Computed values

Compound, Theory, Remark, Result
elementary step cyclo[C(C(C)(CH3))CHCHC(CH2)CHCH]* -> cyclo[C(C(C)(CH3))CHCHC(CH)CHCH]* + H* on the Ru(10-11) surface, harmonic transition-state theory on rev-vdW-DF2, this method missed its lab check on barriers, "log10(k1/s⁻¹), forward step, T = 200 °C 8.8; log10(k1/s⁻¹), forward step, T = 300 °C 9.5; log10(k1/s⁻¹), forward step, T = 400 °C 10.1; log₁₀(k_−1/s⁻¹), reverse step, per site with θ = 1 for each reacting adsorbate, T = 300 °C 8.2"
splitting of Al(CH3)2I* into co-products Al(CH3)I* and CH3* on the (111) face of molybdenum, harmonic transition-state theory on r²SCAN+rVV10//rev-vdW-DF2, the same calculation in rev-vdW-DF2 missed its lab check on barriers, "log10(k1/s⁻¹), forward step, T = 200 °C 7.5; log10(k1/s⁻¹), forward step, T = 300 °C 8.4; log10(k1/s⁻¹), forward step, T = 400 °C 9.0; log₁₀(k_−1/s⁻¹), reverse step, per site with θ = 1 for each reacting adsorbate, T = 300 °C 8.4; log10 of the reaction probability per incident gas molecule at 300 °C 0.0"